Calculated properties

| Crystal | Space group | Case | Functional | Remark | Result |
|---|---|---|---|---|---|
| Pd₄Ba₂SbS₇ | No. 1 | middle impurity pair | MACE-MPA-0 (machine-learned potential) | doubtful: the cells may differ in a second way, such as a distortion that only some of them made, so their differences needn't come from the stated change | pair interaction energy (negative = attractive) -0.476 eV |
| Sn₂Pt₉Co | No. 123 | neutral cobalt-on-tin antisite defect, 24-atom simulation cell, with respect to the elemental phases | PET-OMat-S (machine-learned potential) | not the ground state | E_form 1.47 eV |
| CaMg5Ga2 | Immm | Cd substituting for Ga, 1 in 6 | AM05 | doubtful: it includes the strain energy of another functional's geometry | substitution energy E_sub 0.20 eV |
| BaCa4Pd5 | P4/mmm | Au substituting for Pd (13-fold site), 1 in 20 | r²SCAN+rVV10 | - | DOS within ~0.4 eV of EF 0.304 states/eV per atom |
| beta-HCoO₂(101̄0) surface | - | 5.8 Å thin film | TM | doubtful: it includes the strain energy of another functional's geometry | γ_surf 2.67 J/m^2 |
| Ga₄NP₃ | No. 8 | - | r²SCAN+D3(BJ)-ATM | - | computed maximum gap around the Fermi energy 0.923 eV; computed HOMO-LUMO gap 0.923 eV |
| Ti₈C₆SbAs | No. 10 | - | DFT-r2SCAN | - | computed electronic band gap 0.00 eV |
| Cd₂SeTe(100) surface | No. 31 | 4.5 Å thin film | HSE06@PBE | - | computed Eg^dir 2.662 eV |
| MnKSb(100) surface | No. 129 | 6.8 Å thin film | PBEsol+DMFT | not the ground state | maximum long-time d-shell magnetic moment in the paramagnetic phase 3.639 Bohr magnetons; highest instantaneous on-site magnetic moment of the d electrons 3.766 Bohr magnetons |
| MoW₃Nb | No. 42 | - | DFT-PBEsol | - | DOS within ~0.2 eV of EF 0.448 states/eV per atom; Hill-averaged shear modulus GH 128.2 GPa; VRH Young's modulus 334.3 GPa; ν (Hill average) 0.304; longitudinal wave velocity of the polycrystalline aggregate 5.431 km s⁻¹; vt (polycrystal) 2.881 km s⁻¹ |
| SnPt₂MgSr | No. 119 | neutral platinum monovacancy, 25-atom simulation cell, with respect to the elemental phases | r²SCAN+SOC | doubtful: it includes the strain energy of another functional's geometry | E_form 2.09 eV |
| In5PAs4 | Imm2 | (100) surface, 4.3 Å film | DFT-HSE06 | - | ⟨dNN⟩ 2.552 Å; distance between the top and bottom atomic planes of the slab 2.811 Å; minimum atomic pair distance r_min 2.485 Å |
| AgCo₂Rh | No. 156 | zinc substitutional on cobalt (next to 9 Co and 3 Rh), 1/18 substitution | r²SCAN+rVV10 | doubtful: the cells may differ in a second way, such as a distortion that only some of them made, so their differences needn't come from the stated change | DOS within ~0.4 eV of EF 0.700 states/eV per atom |
| CrBaO₄ | No. 88 | molybdenum substitutional on chromium, 1/10 substitution | DFT-HSE06 | - | cell length a 5.373 Å; cell length c 13.19 Å; mean dopant–neighbour distance over the 4 closest atoms 1.754 Å; change in average atomic volume 0.886 % |
| Sn₂HfSiO₈ | No. 119 | neutral silicon monovacancy, supercell of 48 atoms | HSE12 | - | computed maximum gap around the Fermi energy 3.407 eV; computed HOMO-LUMO gap 3.407 eV; net μ_spin per cell 4 Bohr magnetons; maximum local spin moment 0.781 Bohr magnetons |
| PtCsF₆(112̄0) surface | No. 166 | 12.0 Å thin film | r²SCAN+SOC | doubtful: it includes the strain energy of another functional's geometry | γ_surf 0.10 J/m^2 |
| CoSc₂Si₂ | No. 12 | - | rev-vdW-DF2 | - | DOS within ~0.4 eV of EF 0.706 states/eV per atom |
| 2H-WS2 | P63/mmc | neutral S interstitial, 24-atom cell, W-rich | PET-MAD-S 1.6 (machine-learned potential) | doubtful: it includes the strain energy of another functional's geometry | E_form 4.25 eV |
| PdHf₂H₂(101) surface | No. 139 | 6.1 Å thin film | DFT-HSE06 | - | workfunction 3.39 eV |
| Al₂PdPtLa(100) surface | No. 129 | 8.7 Å thin film | optB88-vdW | - | DOS within ~0.2 eV of EF 0.715 states/eV per atom |
| Zn₂PdTa | No. 123 | neutral palladium-on-tantalum antisite defect, 32-atom simulation cell, with respect to the elemental phases | DFT-PBEsol | - | E_form -0.36 eV |
| AlCu₅Ni₆(001) surface | No. 71 | 10.7 Å thin film | r²SCAN+rVV10 | - | computed electronic band gap 0.00 eV |
| Ir₇CdV₈ | No. 107 | middle impurity pair | DFT-HSE06 | doubtful: it includes the strain energy of another functional's geometry | pair interaction energy (negative = attractive) 1.173 eV |
| tetragonal zircon BiVO4 | I41/amd | (100) surface, 11.0 Å film | HISS+SOC | doubtful: it includes the strain energy of another functional's geometry | γ_surf 0.28 J/m^2 |